bare wurtzite ZnO(10-10), etch step *OH + *OH → *O + H2O(g) (H2O forming from OH and a neighbouring OH; once the site has reacted with 2 HBr), 1.34 nm² cell; RPBE//r2SCAN+rVV10 (remark: not checked against measurements; the initial surface may have a lower form); E_act: 1.81 eV; Ea,rev (from adsorbed products): 0.77 eV
surface reaction SiH₂Cl₂* → SiH₂Cl* + Cl* over NiSi(111) (Ni/Si termination) at an iPr-amd coverage of 1.3 per nm², 1.54 nm² cell, iPr-amd: N,N'-diisopropylacetamidinate; harmonic transition-state theory on RPBE//rev-vdW-DF2 (remark: the reactant is unbound in this method, so this means little); lg(k_fwd/s⁻¹) at 200 °C: 2.3; lg(k_fwd/s⁻¹) at 300 °C: 3.9; lg(k_fwd/s⁻¹) at 400 °C: 5.1
clean (0001) surface of cobalt, surface Co atom (bonded to H and 9 Co, and to Si of the adsorbate; 0.1 Å above the adsorbate-free surface's top heavy atom; one of 6 alike) beside intact adsorbed trisilylamine, coverage 1.19 × 10¹⁴ cm⁻²; r2SCAN ΔSCF on r2SCAN+rVV10 geometries (remark: its lab check passed, but had no case like this; its calibration, in a metal, may not carry over; at best metastable, as a reacted form is lower; about the mean of a spin-split line); Co 2p3/2 core-level binding energy relative to EF (calibrated against one experimental peak): 778.45 eV
Ti(CH₃)Cl₃ + SiF₂ → Ti(SiClF₂)(CH₃)Cl₂ (insertion, gas phase); PBE0-D3(BJ)//ωB97X-D3(BJ) (remark: the same calculation in ωB97M-V missed its lab check on activation energies); singlet TS enthalpy relative to isolated reactants (T = 298 K): -15.1 kJ/mol